[r2SCAN] potassium tetrachloroaurate [P21/c, no. 14], neutral Au-site vacancy (site 2 of 2), 24 atoms per supercell, pure elements as reference (remark: doubtful): defect formation energy = 3.24 eV
[r2SCAN] CrTiZrN3 [I4mm, no. 107], neutral N-site vacancy (next to 4 Cr, 1 Ti and 1 Zr), 30 atoms per supercell, pure elements as reference (remark: doubtful): defect formation energy = 2.39 eV
[PBEsol] YSc2Al [P4/mmm], neutral Al-on-Sc antisite, 32-atom cell, from the pure elements: defect formation energy = -0.42 eV
[HSE06] LaSc3O6 [R3, no. 146], neutral Cu in an interstitial position, 40 atoms per supercell, pure elements as reference: defect formation energy = 4.64 eV
[PBEsol] Y8C3NS4 [R-3m, no. 166], neutral S-site vacancy (site 2 of 2), 32 atoms per supercell, pure elements as reference: defect formation energy = 4.59 eV
[HSE06] Ti5Ge3O [P63/mcm, no. 193], neutral Ge-site vacancy, 36 atoms per supercell, pure elements as reference (remark: doubtful: it includes the strain energy of another functional's geometry): defect formation energy = 3.62 eV
[PET-OMAD-S (machine-learned potential)] CuPtSb [F-43m, no. 216], neutral Cu-site vacancy, 24 atoms per supercell, pure elements as reference: defect formation energy = 0.36 eV
[MACE-MPA-0 (machine-learned potential)] Sr2OsO6 [P-3, no. 147], neutral O self-interstitial, 27 atoms per supercell, pure elements as reference: defect formation energy = 0.82 eV
[PBEsol] Hf3RhCu2Al3 [P31m, no. 157], neutral Rh-on-Al antisite defect, 54 atoms per supercell, pure elements as reference: defect formation energy = 0.76 eV
[r2SCAN] IrPdNi2Si2 [P4mm], neutral Ni-on-Pd antisite, 24-atom cell, from the pure elements: defect formation energy = 0.51 eV
[PBEsol] HgZn7S4Te4 [P3m1], neutral S vacancy (site 4 of 4), 48-atom cell, from the pure elements: defect formation energy = 3.53 eV
[PBEsol] AlB7P6As2 [P3m1, no. 156], neutral P-site vacancy (site 3 of 6), 48 atoms per supercell, pure elements as reference: defect formation energy = 5.66 eV
[r2SCAN] ZrTiSnS6, neutral Zr-on-Sn antisite in a sheet, 36-atom cell, from the pure elements (remark: doubtful): defect formation energy = -4.33 eV
[MACE-MPA-0 (machine-learned potential)] WVS2Se2 [P3m1, no. 156], neutral S-site vacancy (site 3 of 4), 36 atoms per supercell, pure elements as reference (remark: doubtful: it includes the strain energy of another functional's geometry): defect formation energy = 1.32 eV
[HSE06] Ta4C2SiGe [P-6m2, no. 187], neutral Ge-on-Si antisite defect, 32 atoms per supercell, pure elements as reference (remark: doubtful: it includes the strain energy of another functional's geometry): defect formation energy = 0.15 eV
[PET-OMat-S (machine-learned potential)] Ti5GaSb2 [I4/mcm, no. 140], neutral Sb-site vacancy, 32 atoms per supercell, pure elements as reference: defect formation energy = 3.59 eV
[PET-OMAD-S+D3(BJ) (machine-learned potential)] In3Ga3Se5Te [P3m1], neutral In-on-Ga antisite (site 1 of 3), 48-atom cell, from the pure elements: defect formation energy = 0.27 eV
[rVV10] V2ReMoS8 [Pmm2, no. 25], neutral O in an interstitial position, 24 atoms per supercell, pure elements as reference: defect formation energy = 1.36 eV
[PBEsol] La2Pt4GeSi3 [P-4m2, no. 115], neutral Si-site vacancy (5-fold site), 30 atoms per supercell, pure elements as reference: defect formation energy = 2.93 eV
[PET-OMat-S (machine-learned potential)] LaAu9Zn3 [P-1, no. 2], neutral Zn-site vacancy (6-fold site), 26 atoms per supercell, pure elements as reference: defect formation energy = 0.75 eV
[SevenNet-0 (machine-learned potential)] K2S2O5 [P21/m], neutral K vacancy (site 2 of 2), 36-atom cell, from the pure elements: defect formation energy = 2.83 eV
[HSE06] Fe2P-type MnFeP, neutral P-site vacancy (next to 3 Fe and 6 Mn), 27 atoms per supercell, pure elements as reference (remark: doubtful: it includes the strain energy of another functional's geometry): defect formation energy = 1.81 eV
[r2SCAN] Na2HSI [P21/m, no. 11], neutral I-site vacancy, 40 atoms per supercell, pure elements as reference: defect formation energy = 4.00 eV
[r2SCAN] Ag5In3 [P3m1, no. 156], neutral Ag-site vacancy (site 2 of 5), silver-rich, 32 atoms/cell (remark: doubtful): defect formation energy = 0.63 eV